First-principles data

LAK on r²SCAN geometries predicts that BN in the cubic F-43m structure with 6.25% of the B atoms replaced by Mg (5.3×10²¹ cm⁻³) (periodically doped with neutral impurities, r2SCAN cell parameters from before doping, excluding SOC) (remark: the same calculation in HSE06 missed its lab check) has a computed Δ(E$_{C}$ − E$_{V}$) on doping for the host-like band edges of -0.308 eV.
TASK on r²SCAN geometries gives Sn-substituted AlAs (F-43m, 1.56% Sn occupancy on the Al site, 3.4×10²⁰ cm⁻³) (periodically doped with neutral impurities, r2SCAN cell parameters from before doping, excluding SOC) (remark: the same calculation in HSE06 missed its lab check; dopant states pin the Fermi level, so the carrier count is an estimate) a computed Δ(E$_{C}$ − E$_{V}$) on doping for the host-like band edges of -0.016 eV.
TASK on r²SCAN+rVV10 geometries predicts that 2H-MoSe2 (P63/mmc) with Si on 2.08% of the Se sites (6.7×10²⁰ cm⁻³) (bulk layered crystal, periodic array of neutral dopants, at the undoped r2SCAN+rVV10 lattice, no spin-orbit coupling) (remark: not checked against measurements; other states lie between the host-like edges) has a computed Δ(E$_{C}$ − E$_{V}$) on doping for the host-like band edges of 0.064 eV.
TASK on r²SCAN geometries gives O_P-doped InAlP$_{2}$ (P-4m2) at 6.25% site fraction, 1.4×10²¹ O/cm³ (ordered alloy, periodically repeated neutral dopants, lattice constants fixed at the undoped r2SCAN values, no SOC) (remark: not checked against measurements; other states lie between the host-like edges; the band edge that is followed isn't the host's outermost in this method) a computed Δ(E$_{C}$ − E$_{V}$) on doping for the host-like band edges of 0.270 eV.
TASK on r²SCAN+rVV10 geometries gives γ-InSe (R3m) with 6.25 % of the Se atoms substituted by Br, i.e. 1.1×10²¹ Br per cm³ (bulk layered crystal, periodic array of neutral dopants, site bound to 3 In within the top half of its layer (z axis), at the pristine r2SCAN+rVV10 lattice, dopant on a 3m site, spin-orbit coupling not included) (remark: not checked against measurements; another form is close in energy, and other methods may prefer it; other states lie between the host-like edges; its carriers are neither clearly free nor bound) a computed Δ(E$_{C}$ − E$_{V}$) on doping for the host-like band edges of 0.067 eV.
LAK on r²SCAN geometries predicts that Zn-doped GaAlAs$_{2}$ (P-4m2, 6.25% of Al sites substituted, 6.8×10²⁰ cm⁻³) (ordered alloy, periodically repeated neutral dopants, lattice constants fixed at the undoped r2SCAN values, no SOC) (remark: the same calculation in HSE06 missed its lab check) has a computed Δ(E$_{C}$ − E$_{V}$) on doping for the host-like band edges of -0.065 eV.
LAK on r²SCAN geometries predicts that BN in the cubic F-43m structure with 6.25% of the B atoms replaced by Si (5.3×10²¹ cm⁻³) (periodically doped with neutral impurities, r2SCAN cell parameters from before doping, excluding SOC) (remark: the same calculation in HSE06 missed its lab check) has a computed Δ(E$_{C}$ − E$_{V}$) on doping for the host-like band edges of -0.387 eV.
r²SCAN predicts that C-substituted AlP (F-43m, 3.12% C occupancy on the Al site, 7.6×10²⁰ cm⁻³) (periodically doped with neutral impurities, r2SCAN cell parameters from before doping, excluding SOC) (remark: not checked against measurements) has a computed Δ(E$_{C}$ − E$_{V}$) on doping for the host-like band edges of -0.030 eV.